According to HSE06+SOC, p-type carriers in CdV<sub>2</sub>O<sub>6</sub> (#12) has a Seebeck coefficient at 300 K (doping 1e+18 per cm³) of 787 μV/K, a Seebeck coefficient at 300 K (doping 1e+19 per cm³) of 588 μV/K, a Seebeck coefficient at 300 K (doping 1e+20 per cm³) of 390 μV/K and a Seebeck coefficient at 300 K (doping 1e+21 per cm³) of 195 μV/K.